PBEsol run on Zn₂AgY₃ in P3̄m1 finished: density of states within about 0.2 eV of the Fermi level = 1.013 states/eV per atom, Drude plasma energy (mean over directions) = 3.175 eV, Drude plasma energy (in the basal plane) = 3.421 eV, Drude plasma energy (along c) = 2.615 eV, resistivity times mean free path, ρλ (mean over directions) = 17.25 10⁻¹⁶ Ω m², resistivity times mean free path, ρλ (in the basal plane) = 15.17 10⁻¹⁶ Ω m²
PBEsol+SOC run on Ni₅V in Cmmm finished: density of states within about 0.2 eV of the Fermi level = 1.080 states/eV per atom
HSE06 run on Al₄CuCoTa₄ in Amm2 finished: density of states within about 0.2 eV of the Fermi level = 0.369 states/eV per atom, spin polarisation near the Fermi level = 9.84 %, largest spin moment on one atom = 1.786 μB
optB88-vdW run on CuLaAs₂ in R3̄m, lattice parameters set to LaIrAs₂ values finished: density of states within about 0.2 eV of the Fermi level = 0.896 states/eV per atom, mean Fermi velocity = 4.600 10⁵ m/s
r2SCAN+SOC run on Ag₃NbMg₂ in P4/mmm, lattice parameters set to Mg₂NbPd₃ values finished: density of states within about 0.2 eV of the Fermi level = 0.403 states/eV per atom
r2SCAN run on LaMnCo2 in R-3m finished: density of states within about 0.2 eV of the Fermi level = 1.147 states/eV per atom, mean Fermi velocity = 2.631 10⁵ m/s, spin polarisation near the Fermi level = -61.43 %, largest spin moment on one atom = 3.605 μB
mBEEF run on antiperovskite InSc₃N in Pm3̄m, -3% strain along [111], no Poisson relaxation finished: density of states within about 0.2 eV of the Fermi level = 0.474 states/eV per atom, energy relative to the unstrained cell = 12.43 meV/atom, uniaxial stress, positive in tension = -6.932 GPa
HSE06 run on GaB₄N₄Sb in Imm2 finished: density of states within about 0.2 eV of the Fermi level = 0.101 states/eV per atom
r2SCAN+D3(BJ)-ATM run on AlGaNAs in P3m1, at 9 GPa finished: density of states within about 0.2 eV of the Fermi level = 0.105 states/eV per atom, Drude plasma energy (mean over directions) = 2.428 eV, Drude plasma energy (in the basal plane) = 2.627 eV, Drude plasma energy (along c) = 1.971 eV, resistivity times mean free path, ρλ (mean over directions) = 48.10 10⁻¹⁶ Ω m², resistivity times mean free path, ρλ (in the basal plane) = 38.98 10⁻¹⁶ Ω m²
AM05 run on TiNi2In in Fm-3m finished: density of states within about 0.2 eV of the Fermi level = 0.880 states/eV per atom, mean Fermi velocity = 2.857 10⁵ m/s
WC run on SrAu3 in R-3m, on the lattice of SrZn3 finished: density of states within about 0.2 eV of the Fermi level = 0.253 states/eV per atom, mean Fermi velocity = 7.660 10⁵ m/s
HSEsol run on NiSn in P63/mmc, -0.75% uniaxial strain along [0001] finished: density of states within about 0.2 eV of the Fermi level = 0.371 states/eV per atom, mean Fermi velocity = 9.882 10⁵ m/s, energy relative to the unstrained cell = 0.572 meV/atom, uniaxial stress, positive in tension = -1.218 GPa
HSE06 run on ZnPdPtZr in Imm2, lattice parameters set to ZrPtNiZn values finished: density of states within about 0.2 eV of the Fermi level = 0.457 states/eV per atom, mean Fermi velocity = 6.155 10⁵ m/s
optB86b-vdW run on TaNb3Sn2 in Amm2 finished: density of states within about 0.2 eV of the Fermi level = 0.468 states/eV per atom
WC run on Sn₃Mg in Pm3̄m (remark: doubtful) finished: density of states within about 0.2 eV of the Fermi level = 0.531 states/eV per atom, mean Fermi velocity = 7.921 10⁵ m/s
optB88-vdW run on Ti₂HfC₂ in R3̄m finished: density of states within about 0.2 eV of the Fermi level = 0.593 states/eV per atom
LDA run on Ni₂TaB₂ in I4/mmm finished: density of states within about 0.2 eV of the Fermi level = 0.566 states/eV per atom
PBEsol run on Zr3SSeTe4 in P3m1, -1% biaxial strain in the (0001) plane finished: density of states within about 0.2 eV of the Fermi level = 0.238 states/eV per atom
HSE06 run on TiHf₃C₂N₂ in P4mm finished: density of states within about 0.2 eV of the Fermi level = 0.188 states/eV per atom
r2SCAN-L run on PdHf₂Si₂ in Immm, at 3 GPa finished: density of states within about 0.2 eV of the Fermi level = 0.524 states/eV per atom
PBEsol run on AlIn3P4 in Pm-3m finished: density of states within about 0.2 eV of the Fermi level = 0.521 states/eV per atom
r2SCAN run on Ta₂ZrTiSi₂ in I4mm finished: density of states within about 0.2 eV of the Fermi level = 0.462 states/eV per atom
HSE06 run on YRh2B2 in Fddd finished: density of states within about 0.2 eV of the Fermi level = 0.320 states/eV per atom
HLE17 run on AlCuNiMo in F4̄3m, lattice parameters set to TiNiCuAl values finished: density of states within about 0.2 eV of the Fermi level = 0.539 states/eV per atom, mean Fermi velocity = 2.031 10⁵ m/s, spin polarisation near the Fermi level = 54.85 %, largest spin moment on one atom = 1.592 μB